Computed values

When orthorhombic ordered Hf₀.₅Zr₀.₂₅Ti₀.₂₅O₂ in Pmm2 is calculated with SevenNet-l3i5 (machine-learned potential), the average volume per atom is 11.2 Å^3/atom.